Computed values

At the r2SCAN with HSE06 band edges level, a Ni-on-Si substitution (NiSi) in 24R-silicon carbide (3a (0, 0, 0.71)) shows an E_ZPL (hole capture, initial charge -1) of 1.44 eV, a lattice reorganization energy λ (h⁺ capture, initial q = -1) of 0.25 eV, an average phonon energy for hole capture in charge state -1 of 89 meV, a lower bound on the electron–phonon coupling strength (Huang–Rhys S) for hole capture at defect charge -1 of 2.8, a classical energy barrier for hole capture by multiphonon emission at charge -1 of 1.44 eV and an emission peak energy for radiative hole capture in charge state -1 of 1.19 eV.

At the r2SCAN with HSE06 band edges level, a B-site vacancy (VB) in α-boron suboxide (Wyckoff site 18h, x = 0.16, y = 0.84, z = 0.14, growth conditions giving the lowest defect formation energy) shows a formation energy at the VBM for charge state +2 of 5.20 eV, a formation energy at the VBM for charge state +1 of 4.27 eV, a formation energy at the VBM for charge state 0 of 4.72 eV, a formation energy at the VBM for charge state -1 of 6.19 eV and a formation energy at the VBM for charge state -2 of 9.24 eV.

At the r2SCAN with HSE06 band edges level, a N-on-O substitution (NO) in tristrontium tungstate (Sr3WO6) (R-3) (18f site at (0.03, 0.17, 0.9), most favorable growth conditions for the defect) (remark: further charges may be stable) shows a formation energy at the VBM for charge state +3 of -0.99 eV, a formation energy at the VBM for charge state +2 of -0.91 eV, a formation energy at the VBM for charge state +1 of 0.87 eV, a formation energy at the VBM for charge state 0 of 2.46 eV and a formation energy at the VBM for charge state -1 of 4.28 eV.

At the r2SCAN with HSE06 band edges level, a Zr-on-Er substitution (ZrEr) in K3ErSi3O10H2 (Pnma) (at the chemical potential limit most favorable to the defect) (remark: further charges may be stable) shows a formation energy (E_F = E_g/2) of 0.26 eV.

According to r2SCAN+rVV10, a neutral Te-site vacancy (VTe) in ordered ZnTe0.5Se0.5 (Cm) (Wyckoff 2a, (x, y, z) = (0.68, 0, 0.54), Te-rich chemical potentials) has a defect formation energy of 3.27 eV.

According to r2SCAN with HSE06 band edges, marcasite iron disulfide has a p-type doping limit above the VBM of -0.52 eV and an E_C − E_F at the n-type dopability limit of 0.12 eV.

According to r²SCAN, In2Cu2SiS6 (Cc) has a theoretical minimum direct band gap of 0.78 eV.

At the r²SCAN level, the (101) Pd5Sc4Ca surface (P4/mmm) (outermost layer half a plane of CaPd, subsurface ScPd) shows a mean tensile surface stress (τ_11 + τ_22)/2 of 0.6 N/m.

According to r2SCAN with HSE06 band edges, an Al-on-Mg substitution (AlMg) in MgSiAsP (Cc) (at the chemical potential limit most favorable to the defect) has a formation energy (E_F = E_g/2) of 0.33 eV.

According to r²SCAN, the (110) B2 iron rhodium surface (outermost layer FeRh, subsurface FeRh) has a local moment on the iron atoms nearest the surface of 3.47 μB and a local moment on the rhodium atoms nearest the surface of 0.99 μB.

According to r²SCAN, the (101) AuPt3Sr2Si4 surface (P-4m2) (outermost layer half a plane of Sr, subsurface AuSi) has an electron work function of 2.83 eV.

At the r2SCAN+rVV10 level, SnGeAsP (P3m1) shows a formation energy from the elements of 0.04 eV/atom.

According to r2SCAN+rVV10, CrP2Se6 (R3) has a theoretical monolayer band gap of 0.00 eV and a theoretical monolayer E_g (gapped spin channel) of 2.09 eV.

At the r2SCAN+rVV10 level, a neutral Te-site vacancy (VTe) in SnPbTe2 (P4/mmm) (1b site (0, 0, 0.5), under Te-rich conditions) shows a defect formation energy of 2.26 eV.

According to PBE0, the Sc–vacancy complex (ScMg–VO) in magnesium oxide (MgO) has a (2+/3+) defect level above the top of the valence band of 2.28 eV, a (+/2+) defect level above the top of the valence band of 3.53 eV and a (0/+) defect level above the top of the valence band of 6.10 eV.

According to r2SCAN+rVV10, Mg3[BPO4(OH)3]2·6H2O (P-1) has an exfoliation energy (E_exf) of 74.3 meV/Å^2, a per-atom exfoliation energy of 62 meV atom⁻¹, an exfoliation energy of the unrelaxed monolayer of 104.0 meV/Å^2 and an ionisation energy I of the free-standing layer of 6.27 eV.

At the r²SCAN level, the La–H complex (La_Al–H_i) in corundum (alumina) shows an association energy (La_Al (q = +1) + H_i (q = +1) -> (La_Al-H_i) (q = +2), energy released on pairing) of 0.05 eV, an association energy (La_Al (q = 0) + H_i (q = +1) -> (La_Al-H_i) (q = +1), energy released on pairing) of 0.46 eV and an association energy (La_Al (q = 0) + H_i (q = -1) -> (La_Al-H_i) (q = -1), energy released on pairing) of 0.16 eV.

According to r²SCAN, the (001) Pd6Ca2Ge surface (C2/m) (outermost layer 3 Pd, subsurface Ca) has an outward displacement of the outermost Pd atoms relative to the slab centre of -0.04 Å.

At the r2SCAN+rVV10 level, the (111) CaSrBa2Se4 surface (P2/m) (outermost layer CaSrBa2Se4, subsurface CaSrBa2Se4, from the bulk band edges) shows an ionization potential (IP) of 4.64 eV.

According to r2SCAN with HSE06 band edges, an As-site vacancy (VAs) in BiIr2Ti2As (Pm) (1b position, fractional coordinates 0.62, 0.5, 0.39, optimal growth conditions for forming the defect) (remark: further charges may be stable) has a formation energy at the VBM for charge state +1 of 3.44 eV, a formation energy at the VBM for charge state 0 of 3.88 eV, a formation energy at the VBM for charge state -1 of 4.48 eV, a formation energy at the VBM for charge state -2 of 5.31 eV and a formation energy at the VBM for charge state -3 of 6.25 eV.

According to r²SCAN, the (111) AuCu4Y surface (F-43m) (outermost layer Y, subsurface Cu) has an electron work function of 3.00 eV.

At the HSE level, the (10-14) SrHf4As6O24 surface (R-3) (outermost layer O, subsurface Hf2O2, from the bulk band edges) shows an ionization potential (IP) of 8.73 eV.

At the HSE level, Tb vacancy in TbPO4 (I41/amd) (remark: 4f levels left out) shows a (3−/2−) defect level above the top of the valence band of 1.74 eV and a (3−/2−) defect level below the bottom of the conduction band of 6.14 eV.

According to HSE, Li on Mg's site in SrMg2Bi2 (P-3m1) has a (−/0) defect level above the top of the valence band of 0.02 eV and a (−/0) defect level below the bottom of the conduction band of 1.10 eV.

At the HSE level, a substitutionally disordered alloy of In2V0.25Ti0.75O5 (Pnma) shows a theoretical energy gap of 2.23 eV.

According to DD-RSH-CAM, Zn on Sr's site in Sr2ZnMoO6 (I4/m) has a (2+/3+) defect level above the top of the valence band of 1.92 eV, a (2+/3+) defect level below the bottom of the conduction band of 2.78 eV, a (0/2+) defect level above the top of the valence band of 2.20 eV, a (0/2+) defect level below the bottom of the conduction band of 2.50 eV, a (−/0) defect level above the top of the valence band of 3.90 eV and a (−/0) defect level below the bottom of the conduction band of 0.80 eV.

At the r²SCAN level, a dilute Se solute in NbSiAs (P4/nmm) (remark: it replaces As) shows an enthalpy of solution at saturation of 0.35 eV and a ΔV of 1.9 Å³ per solute atom.

At the r2SCAN with HSE06 band edges level, a Ge-site vacancy (VGe) in cubic pyrochlore yttrium pyrogermanate shows a 0–0 transition energy for electron capture starting from charge state -3 of 2.52 eV, a Franck-Condon shift d_FC for capture of an electron by a center of charge -3 of 1.17 eV, an average phonon energy for electron capture in charge state -3 of 56 meV, a Huang–Rhys factor (lower bound) for electron capture in the -3 charge state of 20.7, a classical ΔE_b for nonradiative electron capture at charge -3 of 0.39 eV and a luminescence peak if a centre of charge -3 captures an electron radiatively of 1.35 eV.

According to HSE, Ta2MnS6 (P-1) has a theoretical monolayer band gap of 1.05 eV.

According to r2SCAN+rVV10 with HSE06 band edges, H in an interstitial position (H_i) in ordered Hg0.25Cd0.75Se (Pmn21) (at the chemical potential limit most favorable to the defect) has a formation energy at the VBM for charge state +1 of 0.73 eV, a formation energy at the VBM for charge state 0 of 1.86 eV and a formation energy at the VBM for charge state -1 of 3.48 eV.

According to HSE, the (110) In3Hg2Ag3Te8 surface (P-4) (outermost layer Ag2In2Te4, subsurface AgHg2InTe4, from the bulk band edges) has an ionization potential (IP) of 5.34 eV.

According to r²SCAN, the (10-11) Fe6LiGe4 surface (R-3m) (outermost layer Li, subsurface FeGe) has an electron work function of 3.80 eV.